Computed values

Pt$_3$Al (space group Fm-3m)
functional: PBEsol+SOC
density of states within about 0.2 eV of the Fermi energy: 0.680 states/eV per atom

Rh$_2$Ni$_2$Mg$_3$In (space group Fmmm), +3% (100) biaxial strain
functional: optB88-vdW
density of states within about 0.2 eV of the Fermi energy: 0.324 states/eV per atom
strain energy: 13.05 meV per atom
avg. in-plane stress (+ = tension): 4.424 GPa

VWGe (space group P-62m)
functional: revTPSS
density of states within about 0.2 eV of the Fermi energy: 0.571 states/eV per atom

Zr$_4$InAl (space group P-6m2)
functional: HSE12
density of states within about 0.2 eV of the Fermi energy: 0.698 states/eV per atom
Hill shear modulus: 57.76 GPa
Young's modulus E in the Hill approximation: 147.3 GPa
single-crystal elastic constant C11: 189.6 GPa
single-crystal elastic constant C12: 102.0 GPa
single-crystal elastic constant C13: 49.69 GPa

Ag$_2$ZnIn (space group I-4m2)
functional: HSE
density of states within about 0.2 eV of the Fermi energy: 0.230 states/eV per atom
Fermi-surface average of v$_F$: 11.43 10⁵ m/s

WOF$_3$ (space group Cmcm)
functional: HSE
density of states within about 0.2 eV of the Fermi energy: 0.468 states/eV per atom

SrPt$_3$Ga$_2$ (space group P6/mmm)
functional: r²SCAN
density of states within about 0.2 eV of the Fermi energy: 0.237 states/eV per atom

Al$_2$Sn$_2$Se$_3$S (space group Fmm2), -3% uniaxial deformation along [010]
functional: LAK
density of states within about 0.2 eV of the Fermi energy: 0.231 states/eV per atom

Ti$_4$AlSn (space group C2/m)
functional: GGA-PBEsol
density of states within about 0.2 eV of the Fermi energy: 0.787 states/eV per atom
Hill shear modulus: 64.08 GPa
Young's modulus E in the Hill approximation: 163.8 GPa
orientationally averaged unscreened plasma frequency: 3.291 eV
ρ × λ (directional average): 17.17 10⁻¹⁶ Ω m²
ν$_H$: 0.278

CuSc$_2$O (space group R3m), +3% (0001) biaxial strain
functional: r²SCAN+rVV10
density of states within about 0.2 eV of the Fermi energy: 0.643 states/eV per atom
Fermi-surface average of v$_F$: 2.418 10⁵ m/s
strain energy: 15.63 meV per atom
avg. in-plane stress (+ = tension): 5.492 GPa

Hf$_3$SSe$_2$Te$_3$ (space group P3m1), -3% (0001) biaxial strain
functional: optB86b-vdW
density of states within about 0.2 eV of the Fermi energy: 0.270 states/eV per atom

Rh$_2$Ge (space group P-62m)
functional: optB88-vdW
density of states within about 0.2 eV of the Fermi energy: 0.865 states/eV per atom